[ωB97M-V//ωB97X-D3(BJ)] gas-phase reaction Si(CH3)3(N(CH3)2) + SiH3NHSiH3 → Si(CH3)3(N(SiH3)2) + HN(CH3)2, second reactant: a molecular model of an imide bridge; surface modeled: silicon nitride: Eckart tunneling correction factor for the highest transition state at 100 °C = 1, Eckart tunneling correction factor for the highest transition state at 200 °C = 1, Eckart tunneling correction factor for the highest transition state at 300 °C = 1, Eckart tunneling correction factor for the highest transition state at 400 °C = 1